Simulation summary

single Ta adatom on 4H-SiC(0001), with one H on each top Si atom, including reactions with the surface
functional: DFT-PBEsol
remark: the same calculation in r2SCAN+rVV10 missed its lab check; it reacts with the surface, and a lower structure may well be missing
E_bind vs. free atom (> 0 if bound): 4.57 eV

AlN (wurtzite), Mg content 12.5% and Si content 12.5% of cation sites, fully relaxed, one Al36Mg6Si6N48 SQS, uniform switching through the layered hexagonal (P6_3/mmc) structure
functional: HSE06 on r2SCAN+rVV10 geometries
remark: not checked against measurements
energy barrier for polarization reversal: 223.5 meV per formula unit

clean Si(001)-2×1, band of the twist of SiH2 bonded to Cl and Si (one mode per cell) at the reacting site after the step SiH3Cl(g) → SiH2Cl* + H* (at the two atoms of one dimer (bare Si and bare Si)), 2.4 nm² cell
functional: rev-vdW-DF2
remark: the product may have lower forms
harmonic frequency: 649 cm⁻¹

BN in F-43m, interstitial Cr
functional: DD-RSH-CAM
distance between Cr and its nearest neighbor N in the +3 charge state: 1.85 Å
distance between Cr and its nearest neighbor B in the +2 charge state: 1.83 Å
distance between Cr and its nearest neighbor B in the +1 charge state: 1.78 Å
distance between Cr and its nearest neighbor B in the 0 charge state: 1.77 Å
distance between Cr and its nearest neighbor B in the -2 charge state: 1.81 Å

reaction BC* → B* + C* on Al/Rh-terminated RhAl(110)
functional: harmonic transition-state theory on RPBE//rev-vdW-DF2
log10 of the rate constant of the forward reaction in s⁻¹ at 200 °C: -3.7
log10 of the rate constant of the forward reaction in s⁻¹ at 300 °C: -0.7
log10 of the rate constant of the forward reaction in s⁻¹ at 400 °C: 1.4
log10(k_rev/s⁻¹) at 300 °C, per site at unit coverages: 6.4

an adlayer of atomic N on Ni-terminated δ-Ni2Si(100) (axes b < a < c), 1.05 nm² cell
functional: rev-vdW-DF2
remark: the surface itself rearranges
WF at 5.7 per nm²: 5.24 eV
Bader net charge per adsorbed species (mean) at 5.7/nm²: -1.59 e

TaAs (tantalum monoarsenide) in I4_1md, #109, free-standing 0.62 nm diameter [100] nanowire, 6 atoms per unit cell, composition Ta3As3, T = 300 K, transport along the wire axis
functional: PBEsol + non-self-consistent spin-orbit coupling on rescaled r2SCAN geometries
remark: not checked against measurements
ballistic conductance at -0.2 eV relative to the Fermi level: 4.95 G₀
ballistic conductance at -0.1 eV relative to the Fermi level: 4.26 G₀
ballistic conductance at +0.1 eV relative to the Fermi level: 4.84 G₀
ballistic conductance at +0.2 eV relative to the Fermi level: 4.01 G₀

β-Si3N4(0001) with 6.0 NH2 and 6.0 NH per nm², reaction N-H* + HfCp(NMe2)3 → N-Hf(C5H5)(NMe2)2* + HNMe2 (first ligand exchange), 1.50 nm² cell
functional: transition-state theory on rev-vdW-DF2//r2SCAN+rVV10
remark: r2SCAN+rVV10 missed its lab check on barriers
log10 of the surface reaction rate constant in s⁻¹, starting from the adsorbed state, at 100 °C: -3.1
log10 of the surface reaction rate constant in s⁻¹, starting from the adsorbed state, at 200 °C: 0.2
log10 of the surface reaction rate constant in s⁻¹, starting from the adsorbed state, at 300 °C: 2.4
log10 of the surface reaction rate constant in s⁻¹, starting from the adsorbed state, at 400 °C: 3.9

orthorhombic Hf0.5Zr0.5O2 between W(001) electrodes, Zr atom (bonded to 5 O at 2.11 to 2.31 Å and 1 W at 3.58 Å; 2.1 Å into the orthorhombic Hf0.5Zr0.5O2 from the electrode's outer plane that the polarization points away from) in a stack
functional: DFT-r2SCAN
remark: one small model of the interface
topological (Bader) charge of Zr in the ground state: 2.35 e
number of electrons gained by the core-ionized atom in bands within ~1 eV of EF: 0.87

reaction [CH3][N]1[Si]2[N]([CH3])[C]12[CH3]* → cyclo[C(CH3)(NCH3)N(CH3)Si]* on Ir(111)
functional: harmonic transition-state theory on r2SCAN+rVV10//rev-vdW-DF2
remark: the same calculation in rev-vdW-DF2 missed its lab check on barriers; only an estimate, as no saddle converged; further bonds break past the saddle
log10 of the rate constant of the forward reaction in s⁻¹ at 200 °C: -1.4
log10 of the rate constant of the forward reaction in s⁻¹ at 300 °C: 0.7
log10 of the rate constant of the forward reaction in s⁻¹ at 400 °C: 2.2
300 °C reverse rate constant, log10(k/s⁻¹): 7.3

clean TiN(100), bis(ethylcyclopentadienyl)ruthenium adsorbed on a full inhibitor layer of aniline (bound by aniline → C6H6N* + ½ H2; 4.5 per nm²), less one molecule per cell,, simulation cell cross-section 1.78 nm²
functional: r2SCAN+rVV10
remark: its electronic state is in doubt
nearest molecule-to-inhibitor H-H distance: 2.20 Å
Ru height of the precursor above the pristine layer's top heavy atom: 2.0 Å
Bader charge of the adsorbate: 0.00 e

single gas-phase pair of neutral Zr and Mo atoms, lowest state found, referenced to the free atoms
functional: scalar-relativistic ωB97M-V
remark: not checked against measurements
pair interaction energy at an interatomic distance of 1.3 Å: 38.37 eV
pair interaction energy at an interatomic distance of 1.4 Å: 21.29 eV
pair interaction energy at an interatomic distance of 1.5 Å: 10.80 eV
pair interaction energy at an interatomic distance of 1.6 Å: 4.608 eV
pair interaction energy at an interatomic distance of 1.8 Å: -0.678 eV
pair interaction energy at an interatomic distance of 2 Å: -2.168 eV

rock-salt LuS in Fm-3m
functional: DFT-HSE06
remark: not checked against measurements
total Fermi surface area, summed over both spins: 32.6 Å⁻²
mean Fermi velocity vF: 11.5 ×10⁵ m/s
g(EF), electronic density of states per atom at the Fermi level: 0.380 states/(eV atom)

Gd in place of Hf at the 180° domain wall on (100) in polar orthorhombic (Pca21) Hf0.5Zr0.5O2, with the tetragonal pattern kept and the polar layers in register, cations ordered in planes that alternate along c, charge -1, defect at (0, 0, 0) of the non-polar parent's cell, one defect per 51 Å² of wall, wall moving with oxygen staying in its cation tetrahedron
functional: HSE06 on r2SCAN+rVV10 geometries
remark: not checked against measurements; the fixed cell favours places midway through a step; depends on the cell's width; uncorrected for its images' field, which can attract the wall
migration barrier for the domain-wall step through the defect, easier direction: 0.021 eV
domain-wall step barrier through the defect, harder direction: 0.021 eV
largest overall uphill energy for the domain wall to get past the defect, easier of the two directions: 0.360 eV
overall DW propagation barrier across the defect site (harder direction): 0.361 eV

Gd-substituted polar orthorhombic Hf0.5Zr0.5O2 with Gd on 6.25% of cation sites and 1.56% of the O sites vacant to compensate it, (111) film, 0% biaxial strain, Hf15Zr15Gd2O63 SQS cell, homogeneous polarization switching via the tetragonal phase
functional: r2SCAN+rVV10
mean anion displacement relative to the cations: 0.537 Å
effective charge of an anion over its travel: -1.96 e

a single W adatom at a B step (with a triangular microfacet) of Rh(111)
functional: transition-state theory on RPBE with PBEsol's prefactor
remark: the same calculation in r2SCAN+rVV10 missed its lab check on barriers; the adatom is metastable, as it's lower once it enters or rearranges the surface; the prefactor is assumed, and may be tenfold off; only a scale, as the barrier is under 3 kT
exchange rate per path for step descent at 100 °C: 2.2e+11 s⁻¹
exchange rate per path for step descent at 250 °C: 4.6e+11 s⁻¹
exchange rate per path for step descent at 400 °C: 6.8e+11 s⁻¹

W (wolfram) in Im-3m, #229, free-standing 0.22 nm thick (110) film, 1 ML, T = 300 K, I ∥ [001]
functional: RPBE on rescaled r2SCAN geometries
remark: not checked against measurements
ballistic conductance per unit width for a Fermi level shift of -0.2 eV: 9.56 G₀/nm
ballistic conductance per unit width for a Fermi level shift of -0.1 eV: 9.82 G₀/nm
ballistic conductance per unit width for a Fermi level shift of +0.1 eV: 9.49 G₀/nm
ballistic conductance per unit width for a Fermi level shift of +0.2 eV: 9.42 G₀/nm

SiCl3(a) → SiCl2(a) + Cl(a) on the Ru(0001) facet
functional: optB88-vdW//rev-vdW-DF2
remark: the same calculation in rev-vdW-DF2 missed its lab check
forward barrier Ea,fwd, referenced to the adsorbed reactant: 0.15 eV

HfO2:(La,W) in the polar Pca2₁ phase, on 6.25% and 3.12% of cation sites respectively, cell and ions relaxed to zero stress, single Hf29La2WO64 SQS cell
functional: DFT (LDA)
remark: not checked against measurements
theoretical bandgap energy (counting any defect levels): 2.5 eV

monoclinic HfO2 in P21/c, Ni on Hf's site, charge -1, spin 1/2, about C1 symmetry, nucleus: Ni with 6 O at 1.86 to 2.22 Å, part of the defect and with the most spin
functional: r2SCAN on HSE06 geometries
remark: not checked against measurements; the ground state is unsure
nuclear quadrupole coupling constant e²qQ/h of ⁶¹Ni: -33.2 MHz

monoclinic zirconium(IV) oxide, F_i, total spin moment of 1 μB in the 0 charge state and 0 μB in the -1 charge state, with a metastable structure in the 0 charge state
functional: HISS + one-dimensional multiphonon theory with HSE06 coupling
remark: the host also self-traps holes; from an extrapolated curve; near or past the s-wave limit, so it only shows fast capture; such values missed their lab check badly, and real capture can be far faster
σp (direct multiphonon, 300 K, q = -1): 1.6e-13 cm²

HfZrO4 (hafnium zirconate) in Pc, #7, (V_O + F_O) complex, polar orthorhombic phase, Hf and Zr in alternate (001) planes, charge -3, on the O site with 2 Hf at 2.04 to 2.13 Å and 1 Zr at 2.17 Å and the O site with 2 Zr at 2.04 to 2.16 Å and 1 Hf at 2.13 Å, atom: F with 1 Hf at 2.14 Å, 2 Zr at 2.23 to 2.27 Å and 6 O at 2.51 to 2.77 Å, part of the defect
functional: r2SCAN ΔSCF
remark: such values missed their lab check, which had only other elements
F 1s core-level binding energy shift relative to substitutional F on the O site in charge state +1: -1.00 eV
initial-state contribution to the F 1s core-level shift relative to substitutional F on the O site in charge state +1: -0.86 eV
final-state screening term in ΔEB(F 1s) relative to F_O(q = +1): -0.14 eV

MoOCl4 adsorbed on amorphous SiO2 with 4.1 F per nm², non-dissociative adsorption, θ = 0.69 nm⁻²
functional: rev-vdW-DF2//r2SCAN+rVV10
remark: not checked against measurements; one small patch, and a learned potential made the glass; the surface is metastable, as it has a lower form; at best metastable, as a reacted form is lower in r2SCAN+rVV10
energy of adsorption, negative when adsorption is favorable: -0.55 eV

Ta(HBr)NBr2 adsorbed on the N-terminated (10-11) surface of ε-TaN
functional: rev-vdW-DF2
remark: some starts fell apart, so it may be short-lived
d(Ta_ads–N_surf), shortest: 2.00 Å
shortest bond from adsorbate Ta to surface Ta: 2.89 Å
d(Br_ads–Ta_surf), shortest: 2.70 Å
d(N_ads–Ta_surf), shortest: 2.10 Å
length of the longest Ta-Br bond within the adsorbed species: 2.74 Å
d(Br–H) in the adsorbate: 1.47 Å

ionizing electron–Ru(CO)4 collision producing Ru(CO)3 + CO⁺ + 2e in the gas phase
functional: B2GP-PLYP-D3(BJ)//ωB97X-D3(BJ)
remark: not checked against measurements
thermochemical reaction threshold ΔE(0 K): 15.84 eV

Mo2 cluster adsorbed on monolayer WSe2, adsorption only, no surface reaction
functional: HSE06+D3(BJ)//r2SCAN+rVV10
remark: the same calculation in r2SCAN+rVV10 missed its lab check; rests on an intact structure that is metastable against reacting with the surface
energy of the heaped or upright form less the flat-lying form: 0.19 eV

low-density amorphous structure of InGaZnO4 at 5.24 grams per cubic centimetre, O atom (bonded to 1 In and 2 Ga; 2.97 Å from the defect) at an O vacancy holding one H (charge +1; as H on metal; the missing O was bonded to 2 Ga and 2 Zn; nearest metals Ga at 1.8 Å, Ga at 1.9 Å, Zn at 2.6 Å, Zn at 3.3 Å and Zn at 3.6 Å)
functional: LAK on r2SCAN geometries
remark: such values missed their lab check; a learned potential made the glass
nuclear quadrupole coupling constant C_Q of ¹⁷O: 4.69 MHz

intermediate of the gas-phase silylation Rh(C2H4)2(acac) + SiH4 → Rh(C2H4)2(SiH3) + Hacac, singlet, whose only reacting bonds are the old Rh-O and the new Rh-Si; Hacac: acetylacetone (enol), acac: acetylacetonate
functional: PBE0-D3(BJ)//ωB97X-D3(BJ)
remark: not checked against measurements
enthalpy change from the free reactants at 298 K: 2.4 kJ mol⁻¹

amorphous multicomponent oxide with In, Ga and Zn cations in a mole ratio of 3:1:1, O atom (bonded to 1 In, 2 Ga and 1 Zn; 3.69 Å from the defect) at interstitial H (charge +1; as a hydroxyl; nearest metals Ga at 2.6 Å, In at 2.6 Å, In at 2.6 Å, In at 3.0 Å and Zn at 3.2 Å)
functional: DFT-r2SCAN
remark: such values missed their lab check; a learned potential made the glass
nuclear quadrupole coupling constant C_Q of ¹⁷O: -2.67 MHz
asymmetry parameter of the nuclear quadrupole interaction: 0.73

organosilicate glass (SiCOH) with CH3/Si = 1 (Si22C22O33H66 model), reaction Si-CH3 + HCl → Si-Cl + CH4 of one molecule with one Si-CH3 bond, one bond chosen as representative, 1.84 Å long, coordination 3 O + 1 C at the attacked Si and 3 H + 1 Si at the leaving C, angles to the bond at that C 111°, 111°, 111°
functional: transition-state theory on r2SCAN+rVV10
remark: not checked against measurements; the glass is a bond-switching model; no tunnelling or back reaction
log10 of the frequency factor in s⁻¹ at 25 °C, zero-point term included: 12.0
log10(k/s⁻¹) at 400 °C, with the molecule already next to the bond: -3.6
base-10 logarithm of the per-bond reaction rate in s⁻¹ under equilibrium with the gas phase (p = 1 bar, T = 400 °C): -6.9
log10 of the frequency factor in s⁻¹ at 400 °C, zero-point term included: 12.0
log10(k/s⁻¹) at 900 °C, with the molecule already next to the bond: 3.1
base-10 logarithm of the per-bond reaction rate in s⁻¹ under equilibrium with the gas phase (p = 1 bar, T = 900 °C): -1.5

MoSi2 (moly disilicide) in I4/mmm, #139, C11b crystal, compressed along [100], cell otherwise free to relax
functional: DFT-r2SCAN
remark: past the first instability in r2SCAN
σ_true (compression positive) at compressive strain ε = 17%: 17.1 GPa
σ_true (compression positive) at compressive strain ε = 18%: 16.3 GPa

Al(111) with one Al atom 2.4 Å below the surface replaced by Mo
functional: r2SCAN+rVV10 on rescaled rev-vdW-DF2 geometries
remark: the same calculation in rev-vdW-DF2 missed its lab check on pure metals
substitutional formation energy E_form (Mo supplied by solid molybdenum, Al removed to solid aluminum): -0.61 eV
ΔE_seg (this site minus the equivalent site at 4.7 Å depth): 0.39 eV